r2SCAN+rVV10 gives a film of Ni(111) on TaN(10−11) (ε-TaN type) an ideal work of separation of 3.62 J m-2, a metal–substrate work of adhesion Wa (not exceeding 2σ_metal) of 3.62 J m-2, a Young contact angle θY of 62 degrees and an interlayer distance at the interface of 1.49 Å. r2SCAN with HSE06 band edges gives a WSi2/Si(100) Schottky junction, with interfacial Te (remark: this method failed its lab check) an electron injection barrier of 0.47 eV and a hole injection barrier of 0.65 eV. r2SCAN+rVV10 with HSE06 band edges gives orthorhombic MoO3(100)/tetragonal BaTiO3(110) a valence band offset ΔEv (positive if lower in BaTiO3) of -2.35 eV and a conduction band offset ΔEc (positive if lower in BaTiO3) of -2.43 eV. r2SCAN+rVV10 with HSE06 band edges gives perovskite LaLuO3(001)/cubic Y3Al5O12(110) a valence band offset ΔEv (positive if lower in Y3Al5O12) of 0.71 eV and a conduction band offset ΔEc (positive if lower in Y3Al5O12) of 1.01 eV.